Calculated properties

At the PBE0-D3(BJ)/SMD//B3LYP-D4 with no outer waters level, the aqueous conversion of [Mg(C2H4NO2)(OH)(H2O)3] (octahedral, singlet, ligand bound by 1 amine N and 1 carboxyl O) to [Mg(C2H4NO2)(OH)(H2O)2] (trigonal bipyramidal, singlet, ligand bound by 1 amine N and 1 carboxyl O) (balanced by liquid water; ligand, in any protonation state: glycinate) (remark: not checked against measurements) shows a change in standard Gibbs free energy at 25 °C of -3.2 kJ mol⁻¹.
According to LC-ωPBE-D3(BJ)/SMD//B3LYP-D4 with no outer waters, the aqueous conversion of [Ti(C6H6O7)(OH)(H2O)2] (distorted octahedral, doublet, ligand bound by 1 alcohol OH and 2 carboxyl O, protonated at carboxyl O and coordinated alcohol O) to [Ti(C6H5O7)(H2O)4] (pentagonal bipyramidal, doublet, ligand bound by 1 alcohol O and 2 carboxyl O, protonated at carboxyl O) (balanced by liquid water; ligand, in any protonation state: citrate) (remark: not checked against measurements) has a change in standard Gibbs free energy at 25 °C of 21.4 kJ mol⁻¹.
According to LC-ωPBE-D3(BJ)/SMD//B3LYP-D4 with no outer waters, the aqueous conversion of [WO(C6H4O2)2(OH)]⁻ (distorted octahedral, singlet, ligand bound by 4 phenolic O) to [WO2(C6H4O2)(C6H6O2)(OH)]⁻ (octahedral, singlet, ligand bound by 2 phenolic O and 1 phenolic OH, protonated at coordinated phenolic O and phenolic O) (balanced by liquid water; ligand, in any protonation state: catecholate) (remark: not checked against measurements) has a change in standard Gibbs free energy at 25 °C of 12.7 kJ mol⁻¹.
According to LC-ωPBE-D3(BJ)/SMD//B3LYP-D4 with no outer waters, the aqueous conversion of [Mn(C6H5O7)(H2O)3] (octahedral, quintet, ligand bound by 1 alcohol O and 2 carboxyl O, protonated at carboxyl O) to [Mn(C6H6O7)(OH)(H2O)2] (octahedral, quintet, ligand bound by 1 alcohol OH and 2 carboxyl O, protonated at carboxyl O and coordinated alcohol O) (balanced by liquid water; ligand, in any protonation state: citrate) (remark: not checked against measurements) has a change in standard Gibbs free energy at 25 °C of 1.0 kJ mol⁻¹.
According to ωB97M-V/SMD//B3LYP-D4 with 12 explicit outer waters and a learned potential's vibrations, the aqueous conversion of [LaCl2(OH)(H2O)4] (pentagonal bipyramidal, singlet) to [LaCl2(OH)(H2O)5] (dodecahedral, singlet) (balanced by liquid water) (remark: not checked against measurements; unsure by about 10 kJ/mol) has a change in standard Gibbs free energy at 25 °C of 7.0 kJ mol⁻¹.
According to r²SCAN-D4/SMD//B3LYP-D4 with no outer waters, the aqueous conversion of [Ca(C2H4NO2)(OH)(H2O)5] (capped trigonal prismatic, singlet, ligand bound by 1 carboxyl O) to [Ca(C2H4NO2)(OH)(H2O)4] (octahedral, singlet, ligand bound by 1 carboxyl O) (balanced by liquid water; ligand, in any protonation state: glycinate) (remark: not checked against measurements) has a change in standard Gibbs free energy at 25 °C of 12.4 kJ mol⁻¹.
According to r²SCAN-D4/SMD//B3LYP-D4 with no outer waters, the aqueous conversion of [Ce(C3H6NO3)(H2O)6]²⁺ (capped square antiprismatic, doublet, ligand bound by 1 alcohol OH, 1 amine N and 1 carboxyl O, protonated at coordinated alcohol O) to [Ce(C3H6NO3)(H2O)7]²⁺ (tricapped trigonal prismatic, doublet, ligand bound by 1 amine N and 1 carboxyl O, protonated at alcohol O) (balanced by liquid water; ligand, in any protonation state: L-serinate) (remark: not checked against measurements; Ce's f orbital was held fixed, which can move it by several kJ/mol) has a change in standard Gibbs free energy at 25 °C of 20.1 kJ mol⁻¹.
According to PBE0-D3(BJ)/SMD//B3LYP-D4 with no outer waters, the aqueous conversion of [Pb(C6H6O7)(H2O)5] (distorted pentagonal pyramidal, singlet, ligand bound by 1 carboxyl O, protonated at alcohol O and carboxyl O) to [Pb(C6H6O7)] (trigonal pyramidal, singlet, ligand bound by 1 alcohol OH and 2 carboxyl O, protonated at carboxyl O and coordinated alcohol O) (balanced by liquid water; ligand, in any protonation state: citrate) (remark: not checked against measurements) has a change in standard Gibbs free energy at 25 °C of -24.1 kJ mol⁻¹.
At the PBE0-D3(BJ)/SMD//B3LYP-D4 with no outer waters level, the aqueous conversion of [In(C2H3N3)2(OH)(H2O)3]²⁺ (octahedral, singlet, ligand bound by 2 ring N, protonated at ring N ×2) to [In(C2H3N3)2(OH)(H2O)4]²⁺ (pentagonal bipyramidal, singlet, ligand bound by 2 ring N, protonated at ring N ×2) (balanced by liquid water; ligand, in any protonation state: 1,2,4-triazole) (remark: not checked against measurements) shows a change in standard Gibbs free energy at 25 °C of 10.8 kJ mol⁻¹.
According to LC-ωPBE-D3(BJ)/SMD//B3LYP-D4 with no outer waters, the aqueous conversion of [Zr(C2H3O2)(OH)2(H2O)5]⁺ (dodecahedral, singlet, ligand bound by 1 carboxyl O) to [Zr(C2H3O2)(OH)2(H2O)3]⁺ (octahedral, singlet, ligand bound by 1 carboxyl O) (balanced by liquid water; ligand, in any protonation state: acetate) (remark: not checked against measurements) has a change in standard Gibbs free energy at 25 °C of -33.3 kJ mol⁻¹.
According to ωB97M-V/SMD//B3LYP-D4 with no outer waters, the aqueous conversion of [Ce(CHO2)(H2O)7]²⁺ (dodecahedral, doublet, ligand bound by 1 carboxyl O) to [Ce(CHO2)(H2O)8]²⁺ (tricapped trigonal prismatic, doublet, ligand bound by 1 carboxyl O) (balanced by liquid water; ligand, in any protonation state: formate) (remark: not checked against measurements) has a change in standard Gibbs free energy at 25 °C of 0.6 kJ mol⁻¹.
According to ωB97M-V/SMD//B3LYP-D4 with 12 explicit outer waters and a learned potential's vibrations, the aqueous conversion of [Ag(C3H3O4)(H2O)3] (tetrahedral, singlet, ligand bound by 1 carboxyl O, protonated at carboxyl O) to [Ag(C3H3O4)(H2O)] (linear, singlet, ligand bound by 1 carboxyl O, protonated at carboxyl O) (balanced by liquid water; ligand, in any protonation state: malonate) (remark: not checked against measurements; unsure by about 10 kJ/mol) has a change in standard Gibbs free energy at 25 °C of 23.0 kJ mol⁻¹.
According to LC-ωPBE-D3(BJ)/SMD//B3LYP-D4 with no outer waters, the aqueous conversion of [WO(H3SiO4)(OH)2(H2O)2] (distorted octahedral, doublet, ligand bound by 1 O, protonated at O ×3) to [WO(H3SiO4)(OH)2(H2O)] (trigonal bipyramidal, doublet, ligand bound by 1 O, protonated at O ×3) (balanced by liquid water; ligand, in any protonation state: silicate) (remark: not checked against measurements) has a change in standard Gibbs free energy at 25 °C of -10.4 kJ mol⁻¹.
At the LC-ωPBE-D3(BJ)/SMD//B3LYP-D4 with no outer waters level, the aqueous conversion of [GeF(OH)(H2O)2] (seesaw, singlet) to [GeF(OH)] (bent, singlet) (balanced by liquid water) (remark: not checked against measurements) shows a change in standard Gibbs free energy at 25 °C of -4.9 kJ mol⁻¹.
At the LC-ωPBE-D3(BJ)/SMD//B3LYP-D4 with no outer waters level, the aqueous conversion of [Ce(C2O4)3(H2O)2]³⁻ (distorted dodecahedral, doublet, ligand bound by 6 carboxyl O) to [Ce(C2O4)3(H2O)]³⁻ (capped octahedral, doublet, ligand bound by 6 carboxyl O) (balanced by liquid water; ligand, in any protonation state: oxalate) (remark: not checked against measurements) shows a change in standard Gibbs free energy at 25 °C of 2.5 kJ mol⁻¹.
At the r²SCAN-D4/SMD//B3LYP-D4 with no outer waters level, the aqueous conversion of [TeOCl(OH)2(H2O)]⁻ (distorted square pyramidal, singlet) to [TeOCl(OH)2]⁻ (seesaw, singlet) (balanced by liquid water) (remark: not checked against measurements) shows a change in standard Gibbs free energy at 25 °C of -13.6 kJ mol⁻¹.
According to LC-ωPBE-D3(BJ)/SMD//B3LYP-D4 with no outer waters, the aqueous conversion of [Ba(C2H3O2)(H2O)8]⁺ (tricapped trigonal prismatic, singlet, ligand bound by 1 carboxyl O) to [Ba(C2H3O2)(H2O)7]⁺ (tricapped trigonal prismatic, singlet, ligand bound by 2 carboxyl O) (balanced by liquid water; ligand, in any protonation state: acetate) (remark: not checked against measurements) has a change in standard Gibbs free energy at 25 °C of -9.3 kJ mol⁻¹.
According to PBE0-D3(BJ)/SMD//B3LYP-D4 with no outer waters, the aqueous conversion of [Ru(C2H3O2)2(OH)(H2O)3] (octahedral, doublet, ligand bound by 2 carboxyl O) to [Ru(C2H3O2)2(OH)(H2O)2] (octahedral, doublet, ligand bound by 3 carboxyl O) (balanced by liquid water; ligand, in any protonation state: acetate) (remark: not checked against measurements) has a change in standard Gibbs free energy at 25 °C of 19.8 kJ mol⁻¹.
According to ωB97M-V/SMD//B3LYP-D4 with no outer waters, the aqueous conversion of [Co(C4H3O6)(H2O)3] (octahedral, singlet, ligand bound by 1 alcohol O and 2 carboxyl O, protonated at alcohol O) to [Co(C4H3O6)(H2O)3] (octahedral, quintet, ligand bound by 1 alcohol OH and 2 carboxyl O, protonated at coordinated alcohol O) (ligand, in any protonation state: L-tartrate) (remark: not checked against measurements) has a change in standard Gibbs free energy at 25 °C of 48.4 kJ mol⁻¹.
At the r²SCAN-D4/SMD//B3LYP-D4 with no outer waters level, the aqueous conversion of [Zr(C7H4O3)(H2O)6]²⁺ (square antiprismatic, singlet, ligand bound by 1 carboxyl O and 1 phenolic O) to [Zr(C7H5O3)(OH)(H2O)5]²⁺ (dodecahedral, singlet, ligand bound by 2 carboxyl O, protonated at phenolic O) (balanced by liquid water; ligand, in any protonation state: salicylate) (remark: not checked against measurements) shows a change in standard Gibbs free energy at 25 °C of 3.1 kJ mol⁻¹.
According to PBE0-D3(BJ)/SMD//B3LYP-D4 with no outer waters, the aqueous conversion of [Cu(NO3)(OH)(H2O)4] (octahedral, doublet, ligand bound by 1 O) to [Cu(NO3)(OH)(H2O)2] (square planar, doublet, ligand bound by 1 O) (balanced by liquid water; ligand, in any protonation state: nitrate) (remark: not checked against measurements) has a change in standard Gibbs free energy at 25 °C of -9.8 kJ mol⁻¹.
At the ωB97M-V/SMD//B3LYP-D4 with no outer waters level, the aqueous conversion of [Ni(HO2)(H2O)5]²⁺ (octahedral, quartet, ligand bound by 1 O, protonated at O) to [Ni(HO2)(H2O)5]²⁺ (octahedral, doublet, ligand bound by 1 O, protonated at O) (ligand, in any protonation state: peroxide) (remark: not checked against measurements; a ligand is largely a radical, so the oxidation state is only formal) shows a change in standard Gibbs free energy at 25 °C of 8.1 kJ mol⁻¹.
According to ωB97M-V/SMD//B3LYP-D4 with no outer waters, the aqueous conversion of [Y(C10H12N2O8)(H2O)2]⁻ (dodecahedral, singlet, ligand bound by 2 amine N and 4 carboxyl O) to [Y(C10H12N2O8)(H2O)]⁻ (pentagonal bipyramidal, singlet, ligand bound by 2 amine N and 4 carboxyl O) (balanced by liquid water; ligand, in any protonation state: ethylenediaminetetraacetate) (remark: not checked against measurements) has a change in standard Gibbs free energy at 25 °C of 12.0 kJ mol⁻¹.
According to PBE0-D3(BJ)/SMD//B3LYP-D4 with no outer waters, the aqueous conversion of [Ce(C6H15NO3)(H2O)5]³⁺ (capped square antiprismatic, doublet, ligand bound by 3 alcohol OH and 1 amine N, protonated at coordinated alcohol O ×3) to [Ce(C6H15NO3)(H2O)4]³⁺ (dodecahedral, doublet, ligand bound by 3 alcohol OH and 1 amine N, protonated at coordinated alcohol O ×3) (balanced by liquid water; ligand, in any protonation state: triethanolamine) (remark: not checked against measurements) has a change in standard Gibbs free energy at 25 °C of -5.0 kJ mol⁻¹.